Calculated properties

RPBE//rev-vdW-DF2 gives the surface reaction CHC(C)O_ads → CCO_ads + CH_ads over Ir(211) (remark: not checked against measurements) an energy of reaction with all species adsorbed separately of 0.00 eV. r2SCAN+rVV10 predicts that the ligand transfer O* + SOCl2 → O-SOCl* + Cl*, which hands Cl to a top Hf atom (originally bonded to 6 O) on bare monoclinic HfO2(-111) (1.31 nm² cell) (remark: not checked against measurements; the ligand ends on another atom) has a reaction energy with the separated reactants as the zero of energy of -3.23 eV. r2SCAN+rVV10 gives the reaction Ru(EtCp)2 → C14H17Ru* + H* (by C-H scission, on the surface's metal atoms; Ru(EtCp)2 = bis(ethylcyclopentadienyl)ruthenium) at a full inhibitor layer of 3-hexyne (bound by hexyne → C6H9* + ½ H2; 2.8 per nm²), less one molecule per cell, on pristine (100) surface of TiN (1.78 nm² cell) (remark: not checked against measurements) an energy of the adsorbed products relative to the separated reactants of -0.01 eV. rev-vdW-DF2 predicts that the reaction Mo(acac)* + O* → Mo* + CH3C(O)2CHC(CH3)O* on Mo(321) (acac: acetylacetonate) (remark: this method puts whole depositions too far uphill) has an energy of reaction with all species adsorbed separately of 1.27 eV. optB88-vdW//rev-vdW-DF2 gives the decomposition of surface-bound NH2NH to surface-bound NH2N and hydrogen adatom on Ru(0001) (remark: not checked against measurements) an energy of reaction with all species adsorbed separately of -0.12 eV. rev-vdW-DF2 predicts that the reaction Mo(N(CH3)2)2(NH2)* → Mo(HN(CH3)2)(N(CH3)2)(NH)* on Mo/N-terminated β-Mo2N(001) (remark: this method puts whole depositions too far uphill) has an energy of reaction with all species adsorbed separately of 0.15 eV. r2SCAN+rVV10 gives the etch step (*Ge)2(*GeCl)GeCl + H(g) → (*Ge)(*GeCl)GeHCl + *Ge• (H• breaking the Ge-Ge back bond) on dimer-reconstructed Ge(100)-(2×1) surface with each dimer atom capped by one Cl (1.28 nm² cell) (remark: not checked against measurements; its electronic state is in doubt) a reaction energy with the separated reactants as the zero of energy of -1.02 eV. rev-vdW-DF2 gives the reaction MoO(OH)* + H* → MoO* + H2O* on Mo/Si-terminated tetragonal MoSi2(110) (remark: this method puts whole depositions too far uphill) an energy of reaction with all species adsorbed separately of 1.56 eV.